Simulation summary

corundum-type Ti2O3 (R-3c), (10-11) surface, 4.2 Å film by PBEsol => specific surface energy 1.54 J/m^2
HfTiSiGeTe8, sheet by LDA+SOC (remark: doubtful: it includes the strain energy of another functional's geometry) => E_f -0.32 eV per atom
PdCo2Ti3Ge3 (Amm2, No. 38) by PBE (remark: doubtful: it includes the strain energy of another functional's geometry) => energy of mixing ΔE_mix (reference states: TiPdGe and TiCoGe, both in space group P31m) 13.62 meV/atom
NiPt2CoSi4 (Pm, No. 6) by AM05 => density of states within about 0.4 eV of the Fermi energy 0.268 states/eV per atom
Al2YLaO6 (R32, No. 155), Cd-for-Al substitution, 1 in 8 by r2SCAN => lattice constant a 5.381 Å, unit-cell edge length c 13.15 Å, mean distance between the dopant and its 6 nearest neighbours 2.149 Å, volume change per atom 4.266 %
Ga2SiO5 (Pnma), neutral Si interstitial, 32-atom cell by HSE06@PBE => calculated HOMO-LUMO gap 1.801 eV
Fe3Co2Ni (Cmmm), (010) surface, 11.7 Å film by PBE => E_vac − E_F 4.70 eV
NaBiS2 (R-3m), (11-20) surface, 4.0 Å film by HSE06@PBE => ionization potential 5.37 eV
SrCaSi (Pnma), (010) surface, 9.8 Å film by HSE06@PBE => ionization potential 3.03 eV
ordered W0.5Mo0.5O2 (P-6m2, No. 187) by LDA => calculated largest energy gap near the Fermi level 0.435 eV, calculated HOMO-LUMO gap 0.435 eV
magnesium metasilicate (MgSiO3) (R32, No. 155) by PBE => E_f -2.62 eV per atom [experimental value: MgSiO3 (enstatite, Pbca): formation enthalpy = -1549 kJ/mol (298 K)]
Zn2BeS2Se (Imm2, No. 44), (010) surface plane, 11.1 Å film by PBE0@PBE => calculated E_g (direct) 4.423 eV
Hg2K (Imma, No. 74), (110) surface plane, 4.3 Å film by LDA => E_vac − E_F 3.04 eV
TaWSe2Te2 (P3m1), neutral Te interstitial, 24-atom cell, from the pure elements by rev-vdW-DF2 (remark: doubtful: the cells may differ in a second way, such as a distortion that only some of them made, so their differences needn't come from the stated change) => energy of formation 2.74 eV
Bi3Sb5S6Se6, nanosheet by r²SCAN+rVV10 => calculated band gap 0.90 eV
Sn2Si5C (P-42m, No. 111) by r2SCAN (remark: doubtful: the cell and its end members may not have kept one structure) => energy of mixing ΔE_mix (reference states: Sn3Si5 and Si5C3, both in space group P-43m) 260.4 meV/atom